{"formula": "parallel bilayer of CdI2-type ZnBr2 on SnS2 in AbC CaB stacking", "case": "stacking written from the bottom layer up, anion sites capitalized, lattice mismatch fully accommodated by strain", "xc": "HSE06-D3(BJ) on r²SCAN+rVV10 geometries", "remark": "not checked against measurements; sensitive to the layer spacing, which this method didn't relax", "energy relative to AbC AbC stacking [meV per unit cell]": 83.72}
{"formula": "a parallel bilayer of MgCl2 on PtSe2 in AbC CaB stacking", "case": "sites lettered from the bottom, anions in capitals, strained to a common lattice", "xc": "r²SCAN+rVV10", "remark": "not checked against measurements", "energy relative to AbC AbC stacking [meV per unit cell]": 52.88, "interlayer spacing between the facing atomic planes [Å]": 3.817, "electrostatic potential step (vacuum above minus below) [mV]": 77.7}
{"formula": "a parallel bilayer of CdCl2 on SnSe2 in AbC BcA stacking", "case": "sites lettered from the bottom, anions in capitals, strained to a common lattice", "xc": "DFT-LDA", "remark": "not checked against measurements", "energy relative to AbC AbC stacking [meV per unit cell]": 4.42, "interlayer spacing between the facing atomic planes [Å]": 2.974, "electrostatic potential step (vacuum above minus below) [mV]": 79.5, "interlayer shear mode of rigid layers [cm-1]": 14.6, "interlayer breathing mode of rigid layers [cm-1]": 29.1}
{"formula": "parallel bilayer of CdI2-type CaCl2 in AbC CaB stacking", "case": "stacking listed bottom to top, anions in uppercase", "xc": "optB86b-vdW", "remark": "not checked against measurements", "energy relative to AbC AbC stacking [meV per unit cell]": 63.29, "interlayer spacing between the facing atomic planes [Å]": 3.647}
{"formula": "a bilayer of BiTeBr (Br-Bi-Te from the bottom) on BiTeBr (Te-Bi-Br from the bottom) midway between AbC AbC and AbC BcA stacking", "case": "sites lettered from the bottom, anions in capitals", "xc": "DFT-LDA", "remark": "not checked against measurements", "energy relative to AbC AbC stacking [meV per unit cell]": 20.45, "interlayer spacing between the facing atomic planes [Å]": 2.947}
{"formula": "PtSSe (Se-Pt-S upward) on PtSe2, AbC CaB stacked heterobilayer", "case": "stacking written from the bottom layer up, anion sites capitalized, lattice mismatch fully accommodated by strain", "xc": "HSE06-D3(BJ) on r²SCAN+rVV10 geometries", "remark": "not checked against measurements; sensitive to the layer spacing, which this method didn't relax", "energy relative to AbC AbC stacking [meV per unit cell]": 191.06}